Computed values

Ti2AlSb3 [P-4m2] / r²SCAN / V/N: 20 Å³/atom
monoclinic Ba2Ag3US6 [C2/m] / r²SCAN+rVV10 / V/N: 24 Å³/atom
orthorhombic Ca4Ga3Sn [Pmm2] / r²SCAN / V/N: 27 Å³/atom
orthorhombic LaY3B24 [Cmmm] / r²SCAN / V/N: 10 Å³/atom
orthorhombic Ca3B2N4 [Pnnm] / r²SCAN / V/N: 14 Å³/atom
monoclinic Cs2PO4 [P2_1/m] / r²SCAN+rVV10 / V/N: 22 Å³/atom
hexagonal Ba3Sr3Zn2In [P-62m] / r²SCAN / V/N: 41 Å³/atom
hexagonal HfNiP [P6_3/mmc] / r²SCAN / V/N: 14 Å³/atom
cubic CuAl5Se8 [F-43m] / r²SCAN / V/N: 21 Å³/atom
monoclinic Ag8Zn2Ga [C2/m] / r²SCAN / V/N: 17 Å³/atom
orthorhombic ScFeCo2Sb2 [Pmn2_1] / r²SCAN / V/N: 17 Å³/atom
triclinic C32H24Br4N8O10Zn [P-1] / r²SCAN+rVV10 / V/N: 11 Å³/atom